First-principles data

The point defect Zn(Al) in AlNi7 (space group Fm-3m) (1 of 4 replaced) was studied in r2SCAN+rVV10, where its average DOS within approximately ±0.4 eV of the Fermi level equals 0.973 states/eV per atom, its spin polarization P close to the Fermi level equals -61.44 %, its net spin magnetization integrated over the cell equals 15.65 μ_B and its largest on-site spin moment equals 0.802 μ_B.